With r2SCAN+rVV10, we obtain for Fᵢ[0] in Li₂MgMn₃O₈ (space group No. 166) (supercell size: 28 atoms, reference: pure elements) (remark: doubtful: it includes the strain energy of another functional's geometry) a ΔEf of 0.54 eV.
With optB86b-vdW, we obtain for a neutral O vacancy (site 3 of 3) in Ta2O5 (space group Cmmm) (28-atom cell, O-rich) (remark: doubtful: it includes the strain energy of another functional's geometry) a ΔEf of 6.47 eV.
With PET-OMAD-S (machine-learned potential), we obtain for Li_Ag[0] in Li₆AgZn (space group No. 166) (supercell size: 32 atoms, reference: pure elements) a ΔEf of 0.60 eV.
Calculations on Ta_As[0] in TaSiAs (space group No. 129) (supercell size: 24 atoms, reference: pure elements) with optB88-vdW (remark: doubtful: it includes the strain energy of another functional's geometry) yield a ΔEf of 3.07 eV.